Calculated properties

Ir₃Co₅Ti₈ [I4/mmm] by vdW-DF-cx (remark: doubtful: it includes the strain energy of another functional's geometry) → formation enthalpy -0.6 eV atom⁻¹
NiTi₃ [P6₃/mmc] by DFT-PBEsol → formation enthalpy -0.1 eV atom⁻¹
TaSn₂TiS₈ [P2/m] by r2SCAN+D3(BJ)-ATM → formation enthalpy -1.0 eV atom⁻¹
Tl₃OAt [P6₃/mmc] by r2SCAN+D4 → formation enthalpy -0.7 eV atom⁻¹
W₅MoNb₄Ta₂ [Cm] by DFT-PBEsol → formation enthalpy -0.1 eV atom⁻¹
SiAsS [P1̄], sheet, 1 layer by r2SCAN+D3(BJ) → formation enthalpy -0.3 eV atom⁻¹
BeAg2SnTeS3 [P1] by DFT-HSE06 → formation enthalpy -0.4 eV atom⁻¹
VMoAs4 [Cm] by DFT (LDA) (remark: doubtful: it includes the strain energy of another functional's geometry) → formation enthalpy -0.4 eV atom⁻¹
BiMgS₂Br [C2/m] by DFT-r2SCAN → formation enthalpy -1.1 eV atom⁻¹
In₃Au₆Sb₂ [P2₁/c] by r2SCAN+D3(BJ)-ATM → formation enthalpy -0.1 eV atom⁻¹
LaTiO3 [C2/m] by optB86b-vdW (remark: doubtful: it includes the strain energy of another functional's geometry) → formation enthalpy -3.4 eV atom⁻¹
Hg₃STe₂ [Cmc2₁] by DFT-r2SCAN → formation enthalpy -0.2 eV atom⁻¹
Y₆PSe₃S₂ [C2/m] by DFT-PBEsol → formation enthalpy -2.0 eV atom⁻¹
Zr5Te4 [I4/m] by r2SCAN+SOC (remark: doubtful: it includes the strain energy of another functional's geometry) → formation enthalpy -1.0 eV atom⁻¹
Sn₂Pd₄Ca [I4/mcm] by DFT (LDA) (remark: doubtful: it includes the strain energy of another functional's geometry) → formation enthalpy -0.7 eV atom⁻¹
PdLaGe₂ [Cmcm] by DFT-PBEsol → formation enthalpy -0.9 eV atom⁻¹